Relaxed structures from a DFT study of an O vacancy near the interface of amorphous ZrO2 on amorphous Al2O3

They can include metastable forms and reference structures, such as a clean host or a free molecule. Learned potentials proposed many of the starting structures, and made any amorphous part.

A periodic cell (Al104O315Zr80, charge +2), relaxed in HSE06:
499
Lattice="11 11 0 -11 11 0 0 0 23.5601" pbc="T T T"
O 0.695 4.482 0.096
Zr -0.01 6.525 0.094
Al 3.239 7.132 0.108
O 0.711 15.506 0.145
Zr -0.011 17.518 0.245
Zr 1.07 9.455 0.336
Zr 1.161 20.482 0.296
Zr -6.391 13.207 0.414
Zr 4.631 13.246 0.441
O -1.389 3.036 0.523
O -3.922 7.219 0.507
O 6.904 7.196 0.463
O -8.667 11.162 0.488
O -1.38 14.051 0.532
O 3.857 16.348 0.519
O 3.71 5.425 0.571
O 2.305 11.114 0.569
Zr 8.102 12.749 0.789
Zr -2.891 12.8 0.796
Zr -6.542 9.984 1.035
Zr 4.394 10.002 1.041
O -0.968 8.19 1.093
Zr -2.949 8.839 1.09
Zr 7.871 8.847 1.1
O -1.244 19.019 1.114
O 1.491 7.565 1.172
O -2.476 10.925 1.421
O 8.483 10.882 1.364
O -6.673 7.706 1.457
O 4.327 7.77 1.458
O -3.562 15.968 1.541
O 1.299 18.677 1.453
O 0.884 1.931 1.622
O -3.552 4.965 1.591
O 0.862 12.892 1.676
Zr 5.412 5.759 1.802
O -4.742 9.74 1.755
O 6.187 9.802 1.822
Zr -5.614 5.699 1.955
O -6.628 12.008 1.988
O 4.257 12.062 1.998
O -6 14.625 1.965
Zr 0.017 3.781 2.119
O -0.693 5.777 2.071
O 5.001 14.633 2.066
O -0.814 16.637 2.103
Zr -0.011 14.737 2.204
O 0.563 20.998 2.228
O 0.711 9.836 2.301
O 6.885 12.592 2.501
O -7.842 9.798 2.603
O -3.968 12.673 2.648
Zr -8.969 11.598 2.736
O 3.299 9.84 2.777
Zr 2.063 11.552 2.764
Zr -0.354 19.265 2.943
O 1.655 4.258 3.033
Zr -0.026 7.925 2.976
O 8.466 9.048 3.14
O 1.625 15.278 3.106
O -2.587 8.962 3.163
Zr -3.586 10.774 3.312
Zr -2.654 16.36 3.329
O -4.169 17.789 3.251
Zr 3.005 18.87 3.256
Zr -2.632 5.338 3.364
O -4.315 6.646 3.405
Zr 7.375 10.814 3.448
O 3.938 17.067 3.401
O 4.237 6.085 3.465
Zr 3.403 7.932 3.452
O -1.47 3.593 3.562
Zr 5.182 13.299 3.609
Zr -5.828 13.395 3.59
O -1.504 14.516 3.619
O 1.711 7.01 3.654
O 1.218 18.164 3.944
O -7.702 12.538 4.101
O 9.058 11.754 4.156
O 3.3 12.528 4.164
O -4.033 14.982 4.189
O 7.023 14.951 4.236
O -1.475 6.919 4.261
O -1.527 18.009 4.318
O -10.035 11.786 4.444
Zr 2.652 5.022 4.524
O 5.996 9.533 4.477
O -2.102 11.499 4.53
O 0.976 11.701 4.488
O -4.764 9.706 4.589
Zr 2.759 15.823 4.604
O -6.614 14.864 4.688
Zr 7.523 7.983 4.846
O 0.164 8.883 4.81
O 4.496 14.821 4.773
Zr -3.489 7.944 4.865
O -0.057 20.081 4.873
O 6.545 12.388 5.024
Zr 8.374 13.511 5.004
O -7.409 8.429 5.065
Zr -2.653 13.487 5.077
O -4.625 12.657 5.28
O 3.53 8.26 5.466
Zr -0.476 10.684 5.521
Zr 10.378 10.88 5.51
O 1.813 3.471 5.65
O 8.485 9.693 5.677
O 1.809 14.341 5.692
O -3.476 17.057 5.667
O -3.39 6.032 5.765
Zr 0.169 18.177 5.761
Zr -8.671 12.451 5.936
Zr -5.135 15.718 5.906
O 1.477 6.046 6.006
O -2.047 8.992 5.964
Zr 2.361 12.386 6.011
Zr 5.941 15.738 6.015
O 1.752 16.873 6.076
Zr -0.397 7.292 6.181
Zr -6.168 9.494 6.201
O -0.98 1.95 6.271
Zr 4.897 9.516 6.278
O -0.927 13.046 6.283
O -0.834 5.24 6.354
O 4.1 5.804 6.411
O -6.865 11.443 6.372
O 4.203 11.477 6.44
O -0.721 16.459 6.474
O 4.277 16.904 6.495
O -3.27 3.465 6.709
O 6.534 8.347 6.663
O -4.444 8.397 6.67
O -3.209 14.614 6.675
O 1.336 10.835 6.801
O -9.697 10.917 6.761
Zr 0.751 4.229 7.181
O -6.084 14.309 7.182
Zr 0.754 15.157 7.236
Zr 2.852 7.049 7.293
O 4.996 14.266 7.26
O 1.134 19.063 7.341
O 0.981 8.19 7.432
Zr -5.229 12.456 7.425
Zr -2.526 16.433 7.526
Zr -2.479 5.203 7.64
Zr -3.098 9.705 7.628
O 9.977 10.45 7.578
O -1.028 10.536 7.577
O -3.173 11.833 7.572
Zr 5.829 12.431 7.615
Zr 2.969 17.878 7.646
Zr 7.925 9.575 7.651
O 7.83 11.787 7.702
O 1.587 2.394 7.915
O -1.593 7.207 7.897
O -7.198 8.749 7.944
O -4.602 16.412 7.915
O -2.015 18.596 7.872
O -4.506 5.326 8
O 3.727 8.779 8.013
O 5.878 10.324 8.043
O -5.125 10.399 7.965
O 1.616 13.323 7.967
Zr -1.401 12.659 8.225
Zr -1.393 1.589 8.253
O -0.961 3.755 8.441
O -0.921 14.775 8.434
Zr 0.792 20.835 8.392
O 1.57 5.622 8.491
Zr 0.783 9.945 8.529
O 1.643 16.463 8.505
O -6.9 12.076 9.014
Zr -5.867 15.316 8.951
O 4.208 12.088 9.104
Zr 5.179 15.268 9.069
O -4.784 13.545 9.194
O 6.312 13.481 9.313
O 0.07 0.737 9.518
O 3.973 6.179 9.472
O -2.53 9.293 9.51
Zr -6.63 10.08 9.542
O 4.16 17.108 9.45
Zr 4.328 10.035 9.576
O -0.031 11.711 9.557
O -2.388 16.63 9.555
O 3.266 3.645 9.683
O -2.411 5.559 9.684
O 8.45 9.499 9.654
O -8.753 10.465 9.722
O 3.295 14.685 9.724
O 2.262 10.622 9.751
Zr -8.798 12.712 9.764
Zr 2.29 12.845 9.846
Zr -1.464 7.383 9.999
Zr -1.572 18.543 9.955
O 0.104 19.715 10.007
O -1.989 2.144 10.121
O -2.008 13.227 10.107
O 0.344 8.55 10.15
O 5.803 8.525 10.227
O -5.188 8.559 10.199
Zr 2.196 5.175 10.333
O 2.325 18.416 10.314
Zr 2.227 16.35 10.462
O 0.918 3.64 10.628
Zr -1.371 15.137 10.596
Zr -1.412 4.014 10.659
O -5.147 11.009 10.747
O 0.924 14.754 10.661
O 5.662 10.889 10.982
Zr -5.5 12.951 11
O -5.466 15.178 11.032
O -0.308 6.002 11.116
Zr 4.662 7.171 11.092
Zr -6.507 7.329 11.117
O 3.382 8.77 11.124
Zr 5.551 12.896 11.109
O 5.57 15.066 11.105
O -0.391 17.098 11.105
Zr -3.684 9.656 11.209
Zr 7.287 9.695 11.28
O -7.332 9.169 11.429
Zr -0.811 0.838 11.471
Zr -0.842 11.973 11.464
O -7.389 12.683 11.461
O 3.641 12.766 11.547
O -2.495 7.882 11.631
O -2.585 18.896 11.633
Zr 1.558 19.942 11.575
O 1.249 1.395 11.783
Zr 1.433 9.011 11.841
O 1.257 12.469 11.796
O -2.764 11.376 11.928
O 3.039 6.116 12.018
O 8.194 11.409 11.952
O -2.74 15.483 12.116
O -2.766 4.427 12.158
O 6.224 6.542 12.246
O -4.804 6.582 12.198
O -0.814 13.835 12.244
O 3.277 16.932 12.2
O -0.805 2.746 12.261
Al -4.48 4.84 12.296
O -0.112 10.168 12.339
Al -4.445 15.783 12.279
O -0.078 21.081 12.29
Al 0.901 3.156 12.381
Al 0.891 14.243 12.392
O -4.601 13.16 12.841
Al -0.246 6.216 12.896
Al -8.301 12.204 12.93
O 6.413 13.114 12.936
Al -0.221 17.306 12.87
Al 2.693 12.289 12.974
O 1.145 18.48 13.008
Al -3.44 7.361 13.13
O 1.032 7.478 13.093
O 0.709 4.766 13.232
O -4.023 9.12 13.154
O 6.969 9.107 13.226
O 0.691 15.833 13.248
Al -3.423 18.365 13.167
O -8.917 10.448 13.407
O 2.079 10.476 13.412
Al -2.937 12.403 13.481
Al 8.075 12.363 13.526
O 2.21 2.878 13.564
O 2.173 13.931 13.606
O -1.9 6.284 13.683
O -1.887 17.337 13.701
Al 2.726 6.59 13.781
O -6.793 11.641 13.811
O -1.204 11.837 13.835
O 9.804 11.753 13.834
Al 2.762 17.581 13.817
O 4.182 11.666 13.864
O -4.373 15.645 14.041
O -4.394 4.638 14.054
O -7.432 8.188 14.11
O 3.529 8.216 14.067
Al 0.247 10.756 14.108
Al 0.289 21.662 14.065
Al -2.615 4.553 14.158
Al -2.589 15.602 14.157
Al -5.428 12.576 14.335
Al -7.436 10.01 14.431
Al 5.582 12.552 14.41
O -2.392 13.866 14.436
O -2.374 2.823 14.457
O 4.365 5.889 14.531
Al 3.557 10.038 14.473
O -4.019 11.514 14.65
O 6.989 11.486 14.726
O 4.376 16.881 14.667
Al -4.167 9.743 14.815
Al 1.503 4.061 14.859
O -4.219 7.326 14.892
O 6.755 7.304 14.925
Al 6.827 9.724 14.876
Al 1.487 15.107 14.886
O 0.823 1.178 15.088
Al -0.804 2.108 15.094
Al 4.892 7.553 15.144
O 0.813 12.217 15.11
Al -0.832 13.167 15.103
O 1.957 5.816 15.241
Al -6.087 7.553 15.18
Al 5.389 15.633 15.313
Al -5.62 15.654 15.269
O 1.942 16.843 15.276
O -5.826 9.504 15.414
O 5.14 9.496 15.419
O -0.235 9.668 15.399
O -0.229 20.633 15.408
O -0.199 3.823 15.489
O -5.816 13.859 15.502
O -0.216 14.863 15.508
O 5.187 13.842 15.56
O -2.814 9.211 15.82
O 8.185 9.176 15.859
O -2.597 5.202 15.974
O -7.978 10.759 15.956
O 2.998 10.781 15.982
O -2.598 16.229 15.985
Al -2.826 7.337 16.089
Al -2.829 18.31 16.113
O 2.358 3.162 16.176
Al -8.845 12.305 16.232
O 2.334 14.19 16.208
Al 2.142 12.339 16.263
O -1.056 7.098 16.368
O -1.053 18.091 16.413
O -1.437 12.237 16.484
O 9.576 12.201 16.488
Al -0.806 5.176 16.608
Al -1.724 10.436 16.555
Al 9.295 10.405 16.564
Al 0.016 8.473 16.684
Al -0.798 16.206 16.651
Al 0.031 19.459 16.704
O 4.312 7.338 16.801
O -6.672 7.388 16.843
Al 2.199 6.239 16.988
O -5.202 15.897 17.034
Al 2.212 17.248 17.017
O 5.829 15.886 17.065
Al -6.682 10.307 17.176
Al 4.298 10.318 17.202
O 1.593 7.923 17.327
Al -5.552 13.436 17.276
Al 5.46 13.424 17.326
O -5.771 11.767 17.368
O 5.241 11.751 17.408
O 1.599 18.919 17.364
Al -3.386 4.64 17.51
O 0.657 5.507 17.532
O 7.208 13.836 17.545
O -3.808 13.866 17.511
Al -3.415 15.673 17.506
O 0.672 16.52 17.587
O -3.658 7.168 17.672
Al -2.561 12.665 17.741
O -3.677 18.137 17.69
O -0.683 9.719 17.814
O -3.023 10.981 17.808
O 7.986 10.951 17.832
Al 8.461 12.633 17.751
O -0.669 20.695 17.835
O -8.584 12.518 17.939
Al 2.486 3.363 17.964
Al -5.394 7.641 17.996
Al 5.577 7.609 17.981
O 2.425 12.534 17.965
Al 2.499 14.38 17.993
O -1.47 4.34 18.099
O 3.134 5.171 18.056
O -1.46 15.377 18.131
O 3.151 16.189 18.088
O 5.509 9.34 18.177
O -5.47 9.369 18.204
O -8.046 10.052 18.413
O 2.944 10.07 18.418
Al 4.838 4.972 18.613
O -6.652 14.16 18.556
O 4.351 14.165 18.574
Al 4.859 15.982 18.624
Al 2.095 8.651 18.875
Al -4.105 10.211 18.917
Al 6.862 10.196 18.915
Al 2.092 19.65 18.906
O 1.11 3.54 19.122
Al 0.089 5.048 19.217
O 1.133 14.554 19.165
O -1.9 2.011 19.319
O -3.421 5.101 19.253
O -5.699 6.584 19.344
O 5.254 6.571 19.345
O -1.934 13.048 19.309
Al 0.1 16.044 19.264
O -3.439 16.101 19.254
Al -2.999 6.935 19.439
Al -0.35 10.382 19.428
Al -8.374 11.494 19.447
Al 2.63 11.5 19.476
Al -3.037 17.928 19.478
Al -0.355 21.354 19.452
O -1.267 6.788 19.618
O -3.321 8.826 19.697
O 7.596 8.796 19.723
O -1.308 17.834 19.726
Al -2.23 3.797 19.764
O 0.631 8.975 19.82
O -10.195 11.612 19.756
O 0.807 11.633 19.774
Al -2.238 14.822 19.773
O 0.634 19.958 19.878
O 1.095 6.219 20.168
O 2.998 7.917 20.169
O 2.996 18.896 20.199
O -4.34 11.414 20.268
O 6.64 11.391 20.278
O 1.057 17.208 20.286
Al 0.931 2.3 20.37
Al 0.948 13.313 20.411
O -5.71 15.41 20.427
O 5.284 15.42 20.428
O -8.309 12.994 20.456
O 2.702 13.001 20.487
Al -0.026 7.532 20.572
O 9.387 10.725 20.6
O -1.603 10.778 20.574
Al -7.08 14.203 20.575
Al 3.92 14.219 20.605
O -0.788 4.188 20.731
Al 8.216 12.232 20.705
Al -2.784 12.271 20.711
Al -0.046 18.542 20.676
O -7.302 10.627 20.77
O 3.688 10.625 20.786
O -0.792 15.183 20.75
Al 2.661 6.304 21.004
O -3.223 14.024 21.047
O 7.774 13.992 21.02
Al -5.259 6.049 21.117
Al 2.643 17.302 21.06
Al 5.651 6.051 21.169
O -3.728 6.947 21.16
O -3.79 17.913 21.202
O 2.949 4.524 21.342
Al -3.763 8.679 21.403
Al 7.173 8.654 21.432
Al -7.05 8.885 21.351
Al 3.914 8.859 21.392
Al -5.762 11.27 21.431
O 2.937 15.533 21.391
Al 5.221 11.267 21.459
O -5.356 9.352 21.642
O -5.996 13.204 21.597
O 5.009 13.22 21.616
O 5.602 9.355 21.712
Al -4.681 14.434 21.83
Al 6.341 14.434 21.833
O -6.635 6.933 21.896
O 4.275 6.944 21.93
O 0.409 2.376 22.085
O 0.43 13.402 22.125
O -0.025 8.044 22.269
Al -1.531 10.618 22.324
Al 9.439 10.571 22.363
O 0.055 19.059 22.393
Al -0.698 3.808 22.545
O -4.621 5.049 22.54
O -2.577 12.01 22.489
O 8.406 11.985 22.479
O 8.3 9.246 22.645
O -2.652 9.287 22.629
Al -0.678 14.841 22.57
O -4.698 16.028 22.591
O 1.921 6.344 22.655
O 2.015 17.397 22.796
O -1.64 5.439 22.931
O -1.624 16.482 22.94
Al 2.469 4.549 23.108
O -7.836 8.879 23.06
O 3.075 8.909 23.06
O 0.008 10.945 23.064
O 0.012 21.894 23.05
O -5.913 11.315 23.212
O 5.07 11.352 23.247
Al 2.484 15.54 23.163
O 2.756 2.782 23.423
Al 1.274 1.545 23.452
Al -3.292 5.673 23.503
Al 1.258 12.521 23.501
O -4.458 13.661 23.495
O 6.554 13.705 23.501
O 2.753 13.767 23.475
Al -3.308 16.713 23.454
Al 3.542 18.066 23.524

A periodic cell (Al104O315Zr80, charge +1, net moment 1 μB), relaxed in HSE06:
499
Lattice="11 11 0 -11 11 0 0 0 23.5601" pbc="T T T"
Al 3.288 7.127 0.067
Al 3.281 18.132 0.083
O 0.701 4.505 0.154
Zr 0.023 6.549 0.168
O 0.705 15.502 0.158
Zr 0.026 17.548 0.168
Zr 1.104 9.46 0.39
Zr -6.386 13.239 0.43
Zr 4.613 13.237 0.431
Zr 1.106 20.462 0.389
O -1.4 3.084 0.521
O 3.736 5.402 0.544
O -3.882 7.249 0.502
O 7.13 7.244 0.483
O -1.393 14.076 0.522
O 2.292 11.147 0.589
O -8.71 11.151 0.587
O 3.733 16.41 0.557
Zr -2.884 12.799 0.808
Zr 8.111 12.806 0.802
Zr 8.058 8.878 1.044
Zr -6.523 9.979 1.033
Zr 4.474 9.974 1.028
O -0.896 8.268 1.072
Zr -2.942 8.884 1.056
O -0.895 19.268 1.065
O 1.671 7.555 1.249
O 1.66 18.559 1.256
O -6.625 7.759 1.424
O 4.377 7.752 1.411
O -2.439 10.943 1.424
O 8.559 10.95 1.423
O -3.581 4.986 1.598
O -3.575 15.975 1.592
O 0.845 1.94 1.682
O -4.69 9.78 1.727
O 6.313 9.779 1.703
O 0.852 12.936 1.691
Zr -5.665 5.772 1.901
Zr 5.336 5.752 1.888
O -6.634 12.061 1.997
O 4.358 12.061 2
O -6.008 14.653 2.009
O 4.989 14.662 2.006
O -0.777 5.846 2.117
O -0.779 16.839 2.116
Zr -0.004 3.806 2.172
Zr -0.003 14.804 2.173
O 0.764 9.793 2.39
O 0.757 20.805 2.386
O -4.016 12.64 2.619
O 6.971 12.647 2.607
O -7.679 9.865 2.678
O 3.33 9.856 2.683
Zr -8.937 11.577 2.769
Zr 2.073 11.573 2.77
O 1.594 4.299 3.107
Zr -0.33 8.028 3.081
O -2.497 8.941 3.12
O 8.505 8.942 3.101
O 1.582 15.314 3.123
Zr -0.329 19.037 3.073
Zr 2.986 7.901 3.195
Zr 2.998 18.928 3.236
Zr 7.434 10.784 3.326
Zr -2.718 5.349 3.393
O 3.939 6.112 3.361
O -4.334 6.699 3.389
O 6.67 6.696 3.361
Zr -3.574 10.776 3.353
Zr -2.715 16.336 3.39
O 3.939 17.134 3.38
O -1.525 3.587 3.569
Zr -5.832 13.38 3.607
Zr 5.154 13.404 3.603
O -1.525 14.573 3.567
O 1.292 7.038 3.856
O 1.296 18.06 3.877
O -7.713 12.568 4.121
O 3.259 12.619 4.101
O -4.044 14.944 4.221
O 6.959 14.964 4.234
O -2.002 11.645 4.314
O 8.986 11.678 4.293
O -1.591 6.951 4.403
O 6.129 9.645 4.445
O -1.596 17.955 4.389
O -4.855 9.647 4.5
O -10.036 11.721 4.472
O 0.985 11.694 4.497
Zr 2.659 4.995 4.609
Zr 2.648 16.016 4.619
O -6.592 14.909 4.698
O 4.408 14.943 4.692
Zr -3.516 7.968 4.897
Zr 7.479 7.956 4.862
O -0.023 8.937 4.968
Zr -2.658 13.486 5.034
Zr 8.339 13.51 5.03
O -0.045 19.954 4.958
O -7.487 8.44 5.107
O 3.494 8.392 5.08
O -4.576 12.544 5.217
O 6.409 12.571 5.21
Zr -0.576 10.78 5.572
Zr 10.406 10.808 5.552
O 1.825 3.41 5.673
O -3.478 6.019 5.749
O 8.584 9.512 5.722
O 1.843 14.426 5.693
O -3.485 17.014 5.724
O -2.384 9.493 5.771
Zr -8.68 12.411 5.97
Zr 2.314 12.421 5.969
Zr -5.148 15.741 5.977
Zr 5.826 15.794 5.983
Zr -0.126 7.16 6.125
Zr 4.78 9.488 6.06
Zr -0.127 18.175 6.111
O 1.592 5.944 6.156
Zr -6.206 9.487 6.167
O 4.133 11.447 6.247
O 1.586 16.966 6.168
O -0.975 1.952 6.284
O -0.794 5.172 6.314
O -0.958 12.946 6.275
O -0.804 16.192 6.303
O 4.155 5.899 6.428
O -6.874 11.445 6.352
O 4.152 16.938 6.465
O 6.477 8.368 6.622
O -3.266 3.483 6.713
O -4.498 8.369 6.67
O -3.28 14.502 6.686
O -9.75 10.891 6.793
O 1.319 10.877 6.84
Zr 0.748 4.139 7.227
O -6.114 14.283 7.204
O 4.862 14.313 7.178
Zr 0.738 15.166 7.226
Zr -5.207 12.456 7.435
Zr 5.752 12.486 7.352
Zr -2.498 5.248 7.549
O 1.124 8.107 7.472
Zr -2.5 16.254 7.545
O 1.109 19.127 7.464
Zr 2.906 6.903 7.62
Zr -3.169 9.735 7.609
Zr 7.799 9.735 7.558
O -1.018 10.46 7.643
O 9.901 10.476 7.629
O -3.152 11.833 7.638
O 7.771 11.829 7.605
O -1.561 7.268 7.705
Zr 2.875 17.934 7.682
O -1.574 18.286 7.697
O 1.594 2.339 7.928
O 3.776 8.762 7.884
O -5.156 10.415 7.945
O 5.793 10.414 7.862
O 1.492 13.354 7.94
O -4.566 5.307 7.978
O -7.216 8.768 7.961
O -4.574 16.318 7.971
Zr -1.454 1.629 8.251
Zr -1.333 12.598 8.253
O -0.97 3.733 8.44
O -0.994 14.755 8.427
O 1.525 5.515 8.54
Zr 0.822 9.863 8.515
O 1.558 16.48 8.546
Zr 0.74 20.896 8.478
O 3.886 12.039 8.815
O -6.954 12.06 8.988
Zr -5.893 15.247 9.019
Zr 5.098 15.256 9.017
O 6.123 13.441 9.184
O -4.787 13.463 9.219
O 4.053 6.076 9.404
Zr 4.349 10.116 9.365
O 4.087 17.094 9.444
O -0.004 0.767 9.531
O 8.197 9.179 9.465
O -2.617 9.252 9.493
Zr -6.67 10.077 9.546
O -2.393 5.581 9.582
O 0.121 11.711 9.561
O -2.405 16.589 9.58
O 3.21 3.681 9.764
O -8.797 10.458 9.797
Zr -8.739 12.804 9.801
Zr 2.259 12.851 9.791
O 3.214 14.678 9.774
Zr -1.526 7.435 9.931
Zr -1.558 18.454 9.928
O 2.326 10.261 9.975
O -2.087 2.182 10.117
O 0.08 8.701 10.075
O -1.954 13.146 10.115
O 0.01 19.753 10.055
O -5.223 8.539 10.177
O 2.264 18.438 10.294
O 5.459 8.663 10.443
Zr 2.108 5.347 10.461
O 2.402 7.484 10.462
Zr 2.132 16.38 10.491
Zr -1.398 4.048 10.623
O 5.863 11.035 10.568
Zr -1.374 15.067 10.617
O 0.833 3.74 10.662
O -5.165 10.972 10.736
O 0.844 14.75 10.653
O 5.625 15.075 11.048
O -0.328 6.08 11.106
Zr -6.519 7.311 11.091
Zr -5.429 12.913 11.072
Zr 5.648 12.939 11.098
O -5.413 15.082 11.059
O -0.366 17.081 11.098
Zr 4.452 7.12 11.164
Zr -3.701 9.633 11.202
Zr 7.235 9.659 11.23
O -7.343 9.143 11.443
O 3.74 12.626 11.445
Zr -0.802 0.856 11.466
Zr -0.785 11.882 11.482
O -7.328 12.664 11.488
O -2.535 7.863 11.607
O -2.561 18.907 11.614
Zr 1.554 19.963 11.584
Zr 1.49 8.93 11.655
O 1.276 1.45 11.759
O 1.318 12.464 11.761
O -2.746 11.342 11.919
O 8.219 11.319 11.935
O -2.744 4.48 12.136
O -2.731 15.442 12.13
O -0.836 2.73 12.24
O 3.203 5.808 12.241
O 6.214 6.54 12.211
O -4.825 6.595 12.196
O 3.258 16.949 12.195
Al -4.46 4.868 12.267
O -0.067 10.113 12.331
O -0.795 13.754 12.268
Al -4.443 15.805 12.277
O -0.046 21.125 12.304
Al 0.869 3.185 12.386
Al 0.906 14.202 12.377
Al -0.236 6.265 12.892
Al -8.282 12.236 12.937
Al 2.76 12.245 12.905
O -4.544 13.111 12.893
O 6.479 13.106 12.931
Al -0.216 17.29 12.872
O 1.136 18.477 13.012
Al -3.442 7.366 13.128
O 1.121 7.439 13.077
Al -3.438 18.358 13.127
O -4.022 9.117 13.163
O 6.926 9.112 13.173
O 0.709 15.808 13.216
O 0.629 4.765 13.257
O 2.15 10.446 13.349
O -8.897 10.483 13.415
Al -2.896 12.351 13.495
Al 8.117 12.353 13.519
O 2.179 2.891 13.575
O 2.235 13.913 13.552
O -1.901 6.326 13.695
O -1.885 17.316 13.677
Al 2.755 6.568 13.823
O -6.77 11.659 13.834
O 4.247 11.651 13.832
O -1.177 11.77 13.842
O 9.823 11.766 13.847
Al 2.766 17.599 13.813
O -4.376 4.654 14.027
O -4.365 15.628 14.04
Al -2.595 4.572 14.139
O -7.446 8.206 14.139
O 3.598 8.19 14.066
Al -10.687 10.686 14.076
Al 0.311 10.69 14.075
Al -2.581 15.565 14.142
O -2.351 2.84 14.447
Al -7.424 10.03 14.439
Al 3.589 10.02 14.438
Al -5.383 12.549 14.38
Al 5.626 12.545 14.412
O -2.36 13.83 14.441
O 4.397 5.883 14.66
O -3.979 11.479 14.69
O 7.03 11.474 14.711
O 4.392 16.896 14.656
Al -4.146 9.708 14.835
Al 6.849 9.707 14.847
Al 1.5 4.066 14.87
O -4.221 7.341 14.906
O 6.791 7.329 14.904
Al 1.528 15.085 14.852
O 0.832 1.187 15.115
Al -0.792 2.124 15.11
O 0.857 12.192 15.067
Al -0.789 13.128 15.082
Al 4.927 7.546 15.177
Al -6.09 7.563 15.19
O 1.958 5.807 15.265
Al -5.585 15.63 15.3
Al 5.413 15.65 15.296
O 1.96 16.827 15.254
O -5.816 9.508 15.429
O 5.174 9.501 15.428
O -0.188 9.645 15.402
O -0.206 20.641 15.402
O -0.186 3.82 15.53
O -5.778 13.836 15.541
O 5.221 13.858 15.533
O -0.179 14.836 15.478
O -2.779 9.191 15.83
O 8.214 9.184 15.835
O 3.025 10.764 15.948
O -2.586 5.213 15.974
O -7.952 10.785 15.965
O -2.576 16.212 15.97
Al -2.807 7.321 16.092
Al -2.802 18.316 16.097
O 2.375 3.174 16.189
Al -8.827 12.323 16.245
Al 2.177 12.321 16.229
O 2.372 14.174 16.178
O -1.035 7.086 16.391
O -1.03 18.085 16.389
O -1.382 12.223 16.491
O 9.589 12.217 16.498
Al -0.787 5.183 16.626
Al -1.687 10.424 16.55
Al 9.307 10.42 16.552
Al -0.774 16.184 16.614
Al 0.043 8.458 16.691
Al 0.044 19.461 16.692
O 4.343 7.389 16.84
O -6.673 7.378 16.852
Al 2.215 6.228 17.005
Al 2.233 17.241 16.997
O -5.158 15.887 17.057
O 5.836 15.892 17.059
Al -6.663 10.313 17.183
Al 4.332 10.307 17.171
O 1.614 7.909 17.341
O 5.242 11.77 17.345
Al -5.516 13.427 17.314
Al 5.474 13.441 17.304
O 1.611 18.913 17.346
O -5.732 11.757 17.427
Al -3.379 4.66 17.511
O -3.769 13.85 17.524
O 7.219 13.854 17.53
Al -3.37 15.652 17.505
O 0.694 16.493 17.543
O 0.681 5.497 17.556
O -3.652 7.16 17.679
Al -2.51 12.659 17.745
O -3.648 18.162 17.68
O -0.656 9.705 17.818
O -2.987 10.978 17.814
O 8 10.97 17.821
Al 8.468 12.653 17.753
O -0.659 20.706 17.82
O 2.446 12.528 17.938
Al 2.513 3.371 17.979
Al -5.391 7.635 18.004
Al 5.614 7.643 18.003
O -8.549 12.53 17.952
Al 2.51 14.372 17.97
O -1.453 4.369 18.12
O 3.167 5.177 18.074
O -1.441 15.36 18.107
O 3.168 16.172 18.068
O -5.458 9.361 18.196
O 5.545 9.374 18.199
O -8.033 10.061 18.403
O 2.967 10.062 18.395
Al 4.879 4.987 18.625
O -6.619 14.169 18.581
O 4.378 14.165 18.581
Al 4.875 15.985 18.629
Al 2.119 8.649 18.879
Al -4.105 10.228 18.906
Al 6.907 10.21 18.925
Al 2.119 19.649 18.884
O 1.137 3.538 19.15
O 1.14 14.537 19.143
Al 0.114 5.038 19.235
Al 0.122 16.04 19.225
O -3.409 16.104 19.246
O -1.916 2.055 19.322
O -3.42 5.111 19.254
O -1.906 13.051 19.322
O -5.712 6.587 19.358
O 5.296 6.588 19.354
Al -0.327 10.372 19.43
Al 2.653 11.496 19.448
Al -0.326 21.373 19.43
Al -3.008 6.945 19.46
Al -8.341 11.494 19.456
Al -3.004 17.933 19.46
O -1.279 6.829 19.675
O -3.344 8.835 19.705
O 7.663 8.82 19.715
O -1.273 17.815 19.668
Al -2.224 3.831 19.779
O 0.658 8.972 19.838
O -10.164 11.623 19.766
O 0.832 11.625 19.758
Al -2.214 14.826 19.776
O 0.654 19.97 19.839
O 1.106 6.224 20.177
O 3.024 7.912 20.172
O 1.112 17.222 20.174
O 3.021 18.915 20.18
O -4.327 11.413 20.281
O 6.67 11.412 20.279
Al 0.976 2.3 20.402
Al 0.971 13.303 20.4
O -5.686 15.434 20.447
O 5.306 15.434 20.45
O -8.272 12.993 20.473
O 2.724 12.993 20.467
Al -0.007 7.537 20.609
O -1.573 10.786 20.578
O 9.422 10.79 20.572
Al -7.05 14.212 20.58
Al 3.943 14.212 20.582
Al -0.005 18.531 20.606
O -0.78 4.219 20.748
Al -2.769 12.274 20.717
Al 8.226 12.277 20.717
O -0.768 15.21 20.744
O -7.278 10.624 20.765
O 3.722 10.624 20.757
Al 2.673 6.3 21.009
Al 2.675 17.302 21.017
O -3.199 14.033 21.055
O 7.794 14.034 21.056
Al -5.308 6.078 21.173
Al 5.693 6.072 21.174
O -3.76 6.954 21.176
O -3.755 17.939 21.176
O 2.958 4.519 21.352
Al -3.775 8.689 21.411
Al 7.225 8.674 21.419
Al -7.059 8.872 21.39
Al 3.94 8.873 21.383
Al -5.756 11.277 21.446
Al 5.24 11.279 21.443
O 2.956 15.518 21.359
O -5.965 13.223 21.603
O 5.03 13.223 21.601
O -5.36 9.36 21.703
O 5.641 9.356 21.697
Al -4.654 14.456 21.846
Al 6.339 14.461 21.844
O -6.701 6.948 21.942
O 4.3 6.947 21.935
O 0.425 2.404 22.111
O 0.429 13.4 22.113
O 0.043 8.045 22.314
Al -1.502 10.629 22.327
Al 9.498 10.632 22.32
O 0.039 19.036 22.31
O -2.565 12.012 22.495
O 8.434 12.013 22.493
Al -0.679 3.847 22.559
O -4.641 5.067 22.591
O -2.622 9.293 22.605
O 8.38 9.294 22.598
Al -0.675 14.842 22.56
O -4.644 16.061 22.596
O 1.932 6.339 22.665
O 1.932 17.34 22.671
O -1.603 5.492 22.959
O 3.101 8.928 23.048
O -1.599 16.482 22.954
Al 2.469 4.541 23.119
O -7.899 8.929 23.056
O 0.027 10.938 23.094
Al 2.471 15.544 23.127
O 0.028 21.936 23.087
O 5.057 11.35 23.221
O -5.938 11.351 23.224
Al 1.245 1.537 23.509
O 2.741 2.773 23.454
Al -3.276 5.693 23.521
Al 1.245 12.535 23.514
O -4.447 13.691 23.512
O 6.548 13.696 23.509
O 2.743 13.773 23.459
Al -3.27 16.683 23.516
